## OH⁻ attack on a SiH<sub>2</sub>(GeH<sub>3</sub>)-GeH<sub>3</sub> cluster representing SiGe with Si–Ge bond rupture in aqueous medium, plus 6 explicit H2O, etchant conc. 1 M, proceeding directly with no adduct on a path other than the lowest found
ωB97M-V/C-PCM//B3LYP-D4 results
remark: this method missed its lab check; ωB97M-V's barriers for Ge and SiGe are far above those from measured etch rates
overall free-energy barrier ΔG‡ (25 °C, largest climb from the reactants or any earlier minimum): 50.3 kJ/mol

## aqueous cleavage of the Ga-O bond of Ga(OH)2(H2O)-OZn(OH)(H2O)2 (a cluster model of an oxide of In, Ga, Zn or Sn, such as IGZO or ITO) by HF with H3O⁺, reactants plus 3 explicit H2O, preformed etchant complex conc. 1 M, incoming group attaches to the metal first
LC-ωPBE-D3(BJ)/SMD//B3LYP-D4 results
remark: this method missed its lab check; the metal has fewer neighbors than in many solids, so may react far more easily than its film; the metal may hold too few waters; ωB97M-V's barriers on metals are below measured ones; forms with a further bridge, which can be much lower, were left out
overall free-energy barrier ΔG‡ (25 °C, largest climb from the reactants or any earlier minimum): 48.0 kJ/mol
common logarithm of the transition-state theory (TST) rate per bond per second with 1 molar pre-associated etchant at 25 °C: 4.4

## the aqueous cleavage of the Ge-O bond of Ge(OH)3-OSiH3 (a cluster model of SiGe's oxide) by acid hydrolysis with H3O⁺, no further explicit waters, etchant at 1 mol/L, associative path
r²SCAN-D4/SMD//B3LYP-D4 results
remark: this method missed its lab check; with so few waters the barrier may be far off
overall free-energy barrier ΔG‡ (25 °C, largest climb from the reactants or any earlier minimum): 58.6 kJ/mol
lg(k/s⁻¹) per bond from Eyring theory at 25 °C and c(etchant) = 1 mol/L: 2.5

## Si-Si bond breaking in SiHF-Si by H2O with NH<sub>3</sub> assistance, edge site, ten-atom Si cage with H termination, (100)-face cluster model, aqueous, 1 M etchant, 3 more waters treated explicitly, associative channel
r²SCAN-D4/SMD//B3LYP-D4 results
remark: this method missed its lab check
overall free-energy barrier ΔG‡ (25 °C, largest climb from the reactants or any earlier minimum): 27.9 kJ/mol
lg(k/s⁻¹) per bond from Eyring theory at 25 °C and c(etchant) = 1 mol/L: 7.9

## aqueous cleavage of the B-O bond of BF<sub>2</sub>-OSi(OH)<sub>3</sub> (a cluster model of borosilicate glass) by two HF, associative mechanism, 3 additional explicit waters, preformed etchant complex at 1 mol/L
ωB97M-V/SMD//B3LYP-D4 results
remark: this method missed its lab check; rough, as its top isn't a saddle
overall free-energy barrier ΔG‡ (25 °C, largest climb from the reactants or any earlier minimum): 76.8 kJ/mol
common logarithm of the transition-state theory (TST) rate per bond per second with 1 molar pre-associated etchant at 25 °C: -0.7

## the aqueous cleavage of the Sn-O bond of Sn(OH)F2-OSn(OH)3 (a cluster model of SnO2) by H3PO4, 3 further explicit waters, etchant at 1 mol/L, a path on which the metal first binds the new group
ωB97M-V/C-PCM//B3LYP-D4 results
remark: this method missed its lab check; rough, as its top isn't a saddle; the metal has fewer neighbors than in many solids, so may react far more easily than its film; the metal may hold too few waters; ωB97M-V's barriers on metals are below measured ones; forms with a further bridge, which can be much lower, were left out
overall free-energy barrier ΔG‡ (25 °C, largest climb from the reactants or any earlier minimum): 51.8 kJ/mol
lg(k/s⁻¹) per bond from Eyring theory at 25 °C and c(etchant) = 1 mol/L: 3.7

## the aqueous cleavage of the Sc-N bond of Sc(OH)F(H2O)-NHSc(OH)2(H2O) (a cluster model of ScN) by water, 3 further explicit waters, in pure water, hydrolysis
LC-ωPBE-D3(BJ)/SMD//B3LYP-D4 results
remark: this method missed its lab check; the metal has fewer neighbors than in many solids, so may react far more easily than its film; the metal may hold too few waters; ωB97M-V's barriers on metals are below measured ones; forms with a further bridge, which can be much lower, were left out
overall free-energy barrier ΔG‡ (25 °C, largest climb from the reactants or any earlier minimum): 56.4 kJ/mol
log10 of the per-bond transition state theory rate in s⁻¹ at 25 °C in pure H2O: 2.9

## rupture of the silicon–carbon bond of the low-k organosilicate model compound Si(OSiH<sub>3</sub>)<sub>2</sub>(OH)-CH<sub>3</sub> by the combined action of HF and H<sub>3</sub>O⁺ in an aqueous medium, associative mechanism, not the lowest pathway located, 3 additional explicit waters, preformed etchant complex at 1 mol/L
ωB97M-V/C-PCM//B3LYP-D4 results
remark: this method missed its lab check
overall free-energy barrier ΔG‡ (25 °C, largest climb from the reactants or any earlier minimum): 175.9 kJ/mol

## wet-etch step in which HF and H<sub>3</sub>O⁺ in water jointly break the Y-O bond of the Y<sub>2</sub>O<sub>3</sub> cluster model Y(OH)<sub>2</sub>(H<sub>2</sub>O)-OY(OH)<sub>2</sub>(H<sub>2</sub>O), alternative to the lowest reaction path found, bond from metal to entering group formed first, 3 extra explicit waters, c(etchant) = 1 mol/L, etchant fragments already together
LC-ωPBE-D3(BJ)/SMD//B3LYP-D4 results
remark: this method missed its lab check; the metal has fewer neighbors than in many solids, so may react far more easily than its film; the metal may hold too few waters; ωB97M-V's barriers on metals are below measured ones; forms with a further bridge, which can be much lower, were left out
overall free-energy barrier ΔG‡ (25 °C, largest climb from the reactants or any earlier minimum): 42.3 kJ/mol

## HF<sub>2</sub>⁻ attack on a TaO(OH)<sub>2</sub>-OTaO(OH)<sub>2</sub> cluster representing Ta<sub>2</sub>O<sub>5</sub> with Ta–O bond rupture in aqueous medium, microsolvated by 2 additional H2O, etchant at 1 M, associative route (new group binds the metal first), not the lowest identified
LC-ωPBE-D3(BJ)/SMD//B3LYP-D4 results
remark: this method missed its lab check; the vibrations don't confirm a saddle; the metal has fewer neighbors than in many solids, so may react far more easily than its film; the metal may hold too few waters; ωB97M-V's barriers on metals are below measured ones; forms with a further bridge, which can be much lower, were left out
overall free-energy barrier ΔG‡ (25 °C, largest climb from the reactants or any earlier minimum): 67.4 kJ/mol

## Sc–O cleavage reaction Sc(OH)<sub>2</sub>(H<sub>2</sub>O)–OSi(OH)<sub>3</sub> + HF + H<sub>3</sub>O⁺ in water (scandium silicate cluster model), reactants plus 3 explicit H2O, preformed etchant complex conc. 1 M, incoming group attaches to the metal first
ωB97M-V/SMD//B3LYP-D4 results
remark: this method missed its lab check; the metal has fewer neighbors than in many solids, so may react far more easily than its film; the metal may hold too few waters; ωB97M-V's barriers on metals are below measured ones; forms with a further bridge, which can be much lower, were left out
overall free-energy barrier ΔG‡ (25 °C, largest climb from the reactants or any earlier minimum): 51.7 kJ/mol
common logarithm of the transition-state theory (TST) rate per bond per second with 1 molar pre-associated etchant at 25 °C: 3.7

## the aqueous oxidation of the Cd-Te bond of Cd(OH)(H2O)2-TeH (a cluster model of CdTe) by Br2, 3 further explicit waters, etchant at 1 mol/L, multistep oxidation
r²SCAN-D4/SMD//B3LYP-D4 results
remark: this method missed its lab check; rough, as its top isn't a saddle; the metal has fewer neighbors than in many solids, so may react far more easily than its film; the metal may hold too few waters; ωB97M-V's barriers on metals are below measured ones
overall free-energy barrier ΔG‡ (25 °C, largest climb from the reactants or any earlier minimum): 15.8 kJ/mol
lg(k/s⁻¹) per bond from Eyring theory at 25 °C and c(etchant) = 1 mol/L: 10.0

## Si–O bond cleavage in SiF<sub>3</sub>-OSi(OH)<sub>3</sub> (a cluster model of SiO<sub>2</sub>) by H<sub>3</sub>PO<sub>4</sub> in aqueous solution, etchant at 1 mol/L, no additional explicit waters, associative path
ωB97M-V/SMD//B3LYP-D4 results
remark: this method missed its lab check
overall free-energy barrier ΔG‡ (25 °C, largest climb from the reactants or any earlier minimum): 56.2 kJ/mol
lg(k/s⁻¹) per bond from Eyring theory at 25 °C and c(etchant) = 1 mol/L: 3.0
dilute-limit log k at 25 °C (k = second-order Eyring rate constant per bond in M⁻¹ s⁻¹): 3.0

## cleavage of Si-C in Si(OH)F<sub>2</sub>-CH<sub>2</sub>SiH<sub>3</sub> by 2 HF (aq), cluster model of SiC or SiCO, associative mechanism, not the lowest pathway located, 3 additional explicit waters, preformed etchant complex at 1 mol/L
LC-ωPBE-D3(BJ)/SMD//B3LYP-D4 results
remark: this method missed its lab check
overall free-energy barrier ΔG‡ (25 °C, largest climb from the reactants or any earlier minimum): 148.2 kJ/mol

## splitting of the Si–Si bond of the SiGe model cluster Si(OH)<sub>3</sub>-Si(SiH<sub>3</sub>)<sub>2</sub>GeH<sub>3</sub> in water with HF<sub>2</sub>⁻ as the etching species, 1 M etchant, 3 more waters treated explicitly, associative channel
ωB97M-V/C-PCM//B3LYP-D4 results
remark: this method missed its lab check
overall free-energy barrier ΔG‡ (25 °C, largest climb from the reactants or any earlier minimum): 38.5 kJ/mol
lg(k/s⁻¹) per bond from Eyring theory at 25 °C and c(etchant) = 1 mol/L: 6.1

## aqueous H<sub>3</sub>O⁺-assisted hydrolysis of the B-N bond of the B(NH<sub>2</sub>)<sub>2</sub>-NHB(NH<sub>2</sub>)<sub>2</sub> cluster, a model of boron nitride, 1 M etchant, 3 more waters treated explicitly, associative channel
ωB97M-V/C-PCM//B3LYP-D4 results
remark: this method missed its lab check; probably overstates the barrier, as another protonated group would leave first
overall free-energy barrier ΔG‡ (25 °C, largest climb from the reactants or any earlier minimum): 55.4 kJ/mol
lg(k/s⁻¹) per bond from Eyring theory at 25 °C and c(etchant) = 1 mol/L: 3.1